bare Mo(110) versus amorphous Al2O3 with 7.2 F per nm², initial uptake of MoF6 with no inhibitor, precursor at 10 Pa; transition-state theory on r2SCAN+rVV10 (no better than guessing on published processes) (remark: this method missed its lab check on sticking probabilities; first steps on ideal surfaces, not a film's selectivity; one patch of a glass that a learned potential made; the limits are for a further step that takes 1 s or no time; the slab has a lower form; this approach missed its lab check on selectivity; uptake on Mo(110) may be too high; uptake on fluorinated Al2O3 is rough); lower limit of log10 of the uptake rate on Mo(110) over that on fluorinated Al2O3 (400 °C): 0.0; lower limit of log10 of the uptake rate on Mo(110) over that on fluorinated Al2O3 (550 °C): 0.0; upper limit of log10 of the uptake rate on Mo(110) over that on fluorinated Al2O3 (400 °C): 1.7; upper limit of log10 of the uptake rate on Mo(110) over that on fluorinated Al2O3 (550 °C): 4.3